Computed values

| crystal | space group | case | theory | remark | E_form [eV] |
|---|---|---|---|---|---|
| Pb6SiO8 | P63mc | neutral Si interstitial, 30-atom cell, from the pure elements | DFT (PBEsol) | - | -0.16 |
| I8MgPb3 | P2/m | v_{Pb}^{0} center (site 2 of 2), 24-atom supercell, elemental reference states | PBE+D3 | - | 3.50 |
| As2BiMg6Sb | C2 | v_{As}^{0} center (site 1 of 2), 30-atom supercell, elemental reference states | DFT (PBE) | - | 3.01 |
| Cd2HgS4Zn | P3m1 | Cd_{Zn}^{0} center, 32-atom supercell, elemental reference states | SevenNet-l3i5 (machine-learned potential) | - | 0.12 |
| C2SiTa | P6_3mc | Si_{i}^{0} center, 32-atom supercell, elemental reference states | DFT (PBE) | doubtful: it includes the strain energy of another functional's geometry | 2.66 |
| Fe3Sn | Fm-3m | v_{Fe}^{0} center (next to 4 Fe and 4 Sn), 32-atom supercell, Sn-rich conditions | PET-OMat-S (machine-learned potential) | - | 0.15 |
| 2H-aluminum monophosphide | - | P_{Al}^{0} center, 48-atom supercell, P-rich conditions | r2SCAN+D3(BJ)-ATM | - | 1.95 |
| LiGaS2 | Pna21 | neutral S vacancy (site 1 of 2), 32-atom cell, from the pure elements | SevenNet-0 (machine-learned potential) | - | 2.59 |
| C2K2Pd | P-3m1 | v_{Pd}^{0} center, 30-atom supercell, elemental reference states | SevenNet-0+D3(BJ) (machine-learned potential) | - | 1.26 |
| open-framework Si (Si24) | Cmcm | neutral Si vacancy (site 2 of 3), 60-atom cell, from the pure elements | Stillinger-Weber (force field) | - | 2.86 |
| sodium monosulfide (Na2S) | Pnma | v_{Na}^{0} center (4-fold site), 24-atom supercell, S-rich conditions | PBE+D3 | doubtful: it includes the strain energy of another functional's geometry | 0.97 |
| elemental rhodium (Rh) | Fm-3m | B_{i}^{0} center, 27-atom supercell, elemental reference states | optB88-vdW | doubtful: it includes the strain energy of another functional's geometry | 0.37 |
| Cd2SSe | P-4m2 | v_{Cd}^{0} center, 32-atom supercell, elemental reference states | DFT (PBE) | - | 3.61 |
| HfNbS4 | - | v_{Hf}^{0} center in a sheet, +1% equibiaxial in-plane strain on a 36-atom cell, with the pure elements as reservoirs | SevenNet-l3i5 (machine-learned potential) | - | 5.39 |
| CHfNNb | P-6m2 | v_{Hf}^{0} center, 32-atom supercell, elemental reference states | DFT (PBE) | doubtful: it includes the strain energy of another functional's geometry | 4.89 |
| Al3As5In3Sb | Cm | v_{As}^{0} center (next to 2 Al and 2 In), 36-atom supercell, elemental reference states | DFT (PBE) | doubtful | 2.76 |